Calculations on Ca$_{2}$SOCl$_{2}$ (C2) with HSE12s yield a theoretical band gap E$_{g}$ of 3.7 eV.